Simulation summary

Within DFT-LDA, C6Si5Sn (C2, No. 5) (at a pressure of 15 GPa) is found to have an atomic volume of 10.3 Å³/atom. Within PET-OMat-S (machine-learned potential), LuO7Si2Y (C2, No. 5) (at a pressure of 1.5 GPa) is found to have an atomic volume of 12.9 Å³/atom. NbSe6Sr2Ti (P-3m1, No. 164) (lattice fixed to that of Ba2TiNbSe6) was studied in GGA-PBE, where its D(E_F) equals 0.145 states/eV per atom. C7Si6Sn (R3m, No. 160) (uniaxially strained by -2.25% along [0001]) was studied in GFN1-xTB (tight binding), where its directionally averaged hole effective mass (harmonic mean) equals 1.092 m₀. As2GaO8Sc (P-4, No. 81) was studied in revPBE, where its ΔE_f equals -1.73 eV atom⁻¹. Li2NbO6Ta (R3, No. 146) was studied in MACE-MPA-0 (machine-learned potential), where its atomic volume equals 11.7 Å³/atom. Within PET-OMat-S (machine-learned potential), magnesium germanium nitride (P-6m2, No. 187) (remark: without LO-TO splitting) is found to have a highest optical phonon frequency at Γ of 621 cm^-1. Within HSE, Ce2ZnZrO6 (Fm-3m) is found to have a maximum site-projected spin moment of 0.984 μB. Cu4HN (P-43m, No. 215) was studied in GGA-PBEsol, where its atomic volume equals 10.6 Å³/atom. HfO2 (Pbca) (+1.6% biaxial strain in the (001) plane) was studied in HSE06@PBE, where its calculated lowest direct band-gap energy E_dir equals 5.799 eV. Experiment gives unstrained HfO2 (phase not stated) a smallest direct gap of 5.9 eV. NbO6Pb2Zr (P4/mmm, No. 123) was studied in GGA-PBEsol, where its unit-cell edge length a equals 4.091 angstrom, its c equals 8.188 angstrom, its ρ equals 8.417 g/cm^3, its average nearest-neighbour interatomic distance equals 2.198 angstrom, its shortest Pb nearest-neighbour distance equals 2.887 angstrom and its distance from lead to the furthest atom in its first coordination sphere equals 2.901 angstrom. Within GGA-PBEsol, α-Si3N4 (P31c) (-0.5% biaxial strain in the (11-20) plane) (remark: doubtful) is found to have a directionally averaged hole effective mass (harmonic mean) of 1.364 m₀. AlB7P8 (Pmm2, No. 25) (at a pressure of 1 GPa) was studied in r2SCAN+D3(BJ), where its atomic volume equals 16.5 Å³/atom. Within PBE+U, F6Ni2OPb2 (Fd-3m, No. 227) is found to have a unit-cell edge length a of 10.89 angstrom. Within GGA-PBE, Nd4O8PbSr (Amm2, No. 38) is found to have an atomic volume of 16.8 Å³/atom. SSeZn2 (P3m1, No. 156) (+1.5% [11-20] uniaxial strain, lateral dimensions fixed) was studied in PET-OMat-S (machine-learned potential), where its lowest zone-center optical phonon frequency (negative if imaginary) equals 62.45 cm^-1. WN (P63/mmc) was studied in GGA-PBEsol, where its ΔE_f equals -0.40 eV atom⁻¹. Experimentally, WN (δ, WC-type, P-6m2) has a formation enthalpy of -24.5 kJ/mol (298 K). Within GGA-PBEsol, NbSi4Zr (Amm2, No. 38) is found to have a ΔE_f of -0.62 eV atom⁻¹. Fe2IrOsTa4 (R-3m, No. 166) (-3.6% [0001] uniaxial strain, lateral dimensions fixed) was studied in GGA-PBEsol, where its average nearest-neighbour interatomic distance equals 2.591 angstrom, its shortest Os nearest-neighbour distance equals 2.596 angstrom and its distance from osmium to the furthest atom in its first coordination sphere equals 2.677 angstrom. Co2Fe5 (Fmmm, No. 69) was studied in r²SCAN, where its near-Fermi-level density of states (DOS, window half-width ≈ 0.2 eV) equals 0.412 states/eV per atom, its spin polarisation in the vicinity of the Fermi level equals -39.05 % and its maximum site-projected spin moment equals 2.678 μB. Co6CuNi5 (P3m1, No. 156) was studied in r²SCAN (remark: doubtful: it includes the strain energy of another functional's geometry), where its ΔE_f equals 0.00 eV atom⁻¹. Within r2SCAN+rVV10, B2GaN3 (Fmm2, No. 42) is found to have a m_e* of 0.55 m₀. Within MACE-MPA-0 (machine-learned potential), Cd2RhV (Fm-3m, No. 225) is found to have an atomic volume of 17.5 Å³/atom. Within PBE+U, GdIn4Pt (Pmma, No. 51) is found to have an atomic volume of 24.0 Å³/atom.